Calculated properties

When Zn3S2Se (space group P3m1) (P3m1 order with 17% unlike pairs) is calculated with PBEsol+D3(BJ), the computed lowest direct band-gap energy E_dir is 1.558 eV.
When trigonal ordered GaSe0.25S0.75 (space group P3m1, trigonal) ((0001) plane strained biaxially by +1.6%, remaining dimensions unchanged) is calculated with HSE06@PBE, the computed lowest direct band-gap energy E_dir is 1.802 eV.